Simulation summary

single-electron reduction [Ce(C₁₀H₁₂N₂O₈)(H₂O)₂] → [Ce(C₁₀H₁₂N₂O₈)(H₂O)₂]⁻ in aqueous solution, ligand, in any protonation state: ethylenediaminetetraacetate
functional: r²SCAN-D4/SMD//B3LYP-D4 with no outer waters and a literature proton hydration energy
remark: the same calculation in ωB97M-V/SMD missed its lab check; the method's mean absolute error on like measurements is 0.26 V; Ce's f orbital was held fixed, which can move it by several kJ/mol
standard half-cell reduction potential versus SHE: -0.02 V

aqueous [Ru(C₂H₆O₇P₂)(H₂O)₄]⁺/[Ru(C₂H₆O₇P₂)(H₂O)₄] redox couple, ligand, in any protonation state: 1-hydroxyethane-1,1-diphosphonate
functional: LC-ωPBE-D3(BJ)/SMD//B3LYP-D4 with no outer waters and a literature proton hydration energy
remark: the same calculation in ωB97M-V/SMD missed its lab check; the method's mean absolute error on like measurements is 0.44 V
standard half-cell reduction potential versus SHE: 0.13 V